DFT results

When InTh3N5 in P4/ncc is calculated with r2SCANh, the formation energy is -1.38 eV/atom.